compound  case  method  remark  solution energy (taking up rock-salt CaO and giving off monoclinic ZrO2) [eV per Ca]
vacuum-separated ZrO₂ (001) slab containing 6 cation planes and constructed from the non-centrosymmetric orthorhombic structure (space group Pca2_1)  c as the polar axis, (1×2) cell, adsorbates: 2 OH⁻ (positive face) and 2 H⁺ (negative face), defects per 53 Å² cell: 1 Ca_Zr and 1 V_O, dopant site: outermost cation layer at the negative polar face  one-shot HSE06 on r²SCAN+rVV10 orbitals and geometries  not checked against measurements; includes a lasting rearrangement of the host  -0.927